Simulation summary

strontium orthogermanate (Sr₂GeO₄) in P2₁/m, at a pressure of 4 GPa by r2SCANh -> computed band gap 5.5 eV
LaYSeS in Cm by PET-MAD-S 1.6 (machine-learned potential) -> atomic volume 25 Å^3/atom
CdHgZn₂S₄ in P4̄2m, applied [110]–[001] shear of +3.6% by HSE06 -> computed minimum direct energy gap 1.956 eV, energy relative to the unstrained structure 3.218 meV/atom, stress in shear 1.264 GPa
Rb2Ga2SiGe in P-6m2 by BEEF-vdW -> atomic volume 31 Å^3/atom
hafnium trisulfide (HfS₃) in P2₁/m, applied [100]–[010] shear of +1.8% by r2SCAN+D3(BJ) -> energy relative to the unstrained structure 0.778 meV/atom, stress in shear 0.677 GPa
SnSi₂ in I4̄m2 by HSE06 -> computed band gap 0.8 eV
Cd₂HfO₄ in C2/m, +0.75% biaxial strain parallel to (001) by PET-MAD-S 1.6 (machine-learned potential) -> atomic volume 14 Å^3/atom
CsKCd2AsP in C2/m by r2SCAN+D3(BJ)-ATM -> E_f -0.5 eV per atom
SnMoS₄ in Cm by r2SCAN+rVV10 -> atomic volume 21 Å^3/atom
W₂GaC in P6₃/mmc by HSE06 (remark: without LO-TO splitting) -> ω_max(Γ) 654 cm-1
NbRuRhAl in I4̄m2, constrained to the NbRuNiAl lattice by r2SCAN -> average DOS within approximately ±0.2 eV of the Fermi level 0.303 states/eV per atom, avg. Fermi velocity vF 6.285 10⁵ m/s
Ba₂BiSbO₆ in C2/m by r2SCAN -> E_f -2.2 eV per atom